Q: What does rev-vdW-DF2 give for SnGe3Br8 [P-6m2]?
A: The density is 4.129 g/cm³, the mean distance to the nearest neighbour is 2.902 Å, the lattice constant a is 3.922 Å, the lattice constant c is 29.46 Å and the mean distance from the Br site to its 3 nearest neighbours is 2.902 Å.

Q: What does Tersoff (force field) give for GeSi7 [Amm2] (+0.5% biaxial strain in the (100) plane)?
A: The energy relative to the unstrained cell is 0.613 meV/atom and the mean in-plane stress, positive in tension is 0.963 GPa.

Q: What does GGA-PBE give for FeCoGeSi [P21]?
A: The volume is 11.8 Å³ per atom.

Q: What does PBE+D3(BJ) give for Bi2AsSe3 [P3m1]?
A: The volume is 26.7 Å³ per atom.

Q: What does GGA-PBEsol give for SnSiO4 [Cmmm] (+2% (001) biaxial strain)?
A: The computed band gap is 1.77 eV.

Task: estimate the MACE-MPA-0 (machine-learned potential) result for the yttrium bismuth antimonide Y4Bi3Sb [Pm-3m] (+1.5% [110]/[001] shear strain).
Answer: lowest optical phonon at the zone centre (negative if imaginary) 45.21 cm⁻¹

Task: estimate the TPSS result for InAu7O4 [C2/m] (+3% biaxial strain in the (100) plane).
Answer: volume 18.7 Å³ per atom

Q: What does DFT-LDA give for the ruthenium palladium germanide RuPdGe2 [P21] (remark: doubtful)?
A: The density of states within about 0.2 eV of the Fermi level is 0.179 states/eV per atom.

Q: What does DFT-LDA give for SiGe7 [P-43m]?
A: The shear modulus (Hill average) is 57.19 GPa, the Young's modulus (Hill average) is 137.3 GPa, the elastic constant C11 is 133.5 GPa, the elastic constant C12 is 47.65 GPa and the elastic constant C44 is 69.32 GPa.

Q: What does HSE06@PBE give for the gallium aluminum arsenide Ga2Al5As7 [C2] (48% unlike-species pairs, C2 ordering)?
A: The computed band gap is 2.09 eV.

Task: estimate the GGA-PBE result for SnGe3SeTe3 [Cm] (-1% biaxial strain in the (001) plane).
Answer: longest distance from Te to its first shell of neighbours 3.252 Å and strain normal to the (001) plane 0.733 %

Q: What does GGA-PBE give for InGaAl2O6 [R3]?
A: The formation energy is -2.28 eV per atom.

Q: What does rev-vdW-DF2 give for CdSn2ZnO4 [P4mm] (at 3 GPa)?
A: The volume is 15.1 Å³ per atom.

Q: What does WC give for the lanthanum yttrium nitride LaYN2 [R-3m]?
A: The volume is 16.3 Å³ per atom.

Task: estimate the GGA-PBEsol result for the lithium copper indium selenide LiCuIn2Se4 [I-4] (-0.5% (001) biaxial strain).
Answer: volume 24.8 Å³ per atom

Task: estimate the r²SCAN result for intermetallic CoCu2 [I4/mmm].
Answer: net magnetic moment 0.58 μB per atom

Task: estimate the GGA-PBE result for the lithium zinc tin sulfide Li2ZnSnS4 [I-42m] (-1.5% [100] uniaxial strain).
Answer: volume 21.6 Å³ per atom

Task: estimate the r²SCAN result for Ti3IrSi4 [Pm] (+0.8% biaxial strain in the (001) plane).
Answer: lattice constant a 4.955 Å, lattice constant b 3.790 Å, lattice constant c 6.166 Å, density 6.431 g/cm³, mean distance to the nearest neighbour 2.492 Å and shortest distance from Ir to its first shell of neighbours 2.495 Å

Task: estimate the GGA-PBEsol result for PbCl2-type barium dichloride (+0.75% (100) biaxial strain).
Answer: longest distance from Ba to its first shell of neighbours 3.561 Å and strain normal to the (100) plane -0.735 %

Q: What does GGA-PBE give for AgCuAu2Sn2 [Immm] (+0.75% uniaxial strain along [001])?
A: The longest distance from Sn to its first shell of neighbours is 3.114 Å.

Q: What does GGA-PBEsol give for MgCo3O4 [Amm2] (remark: not the ground state)?
A: The largest spin moment on one atom is 2.498 μB.

Q: What does RPBE give for intermetallic CoPd3Ni2 [Amm2]?
A: The net magnetic moment is 0.74 μB per atom.

Task: estimate the PET-MAD-S 1.6 (machine-learned potential) result for intermetallic VZn2Al [P4/mmm].
Answer: formation energy -0.19 eV per atom

Q: What does GGA-PBE give for intermetallic V6FeNi [Pm-3]?
A: The formation energy is -0.18 eV per atom.

Task: estimate the MACE-MPA-0+D3(BJ) (machine-learned potential) result for InGa2AlO6 [R3].
Answer: volume 10.2 Å³ per atom

Q: What does SCAN give for HgSTe4 [Pmmn] (at p = 6 GPa)?
A: The computed band gap is 0.00 eV.

Task: estimate the HSE06@PBE result for a 2D slab of HgPSeS2.
Answer: computed smallest direct gap 2.662 eV

Task: estimate the LDA+SOC result for In2PSb [C222] (lattice fixed to that of In2AsSb).
Answer: density of states within about 0.2 eV of the Fermi level 0.456 states/eV per atom and mean Fermi velocity 8.436 10⁵ m/s

Q: What does GGA-PBE give for NaCl-type tin(II) sulfide (+2% biaxial (001) strain at constant perpendicular cell length)?
A: The energy relative to the unstrained cell is 8.187 meV/atom and the mean in-plane stress, positive in tension is 2.582 GPa.

Task: estimate the PBEsol+D3 result for the lanthanum bismuth aluminum oxide LaBiAl2O6 [P42/mcm].
Answer: mean electron effective mass 0.45 electron masses

Q: What does PW91 give for Ta2Cu [P4/mmm]?
A: The formation energy is 0.70 eV per atom.

Task: estimate the DFT-LDA result for Cd2Sn2SSe3 [R3m].
Answer: bulk modulus 70 GPa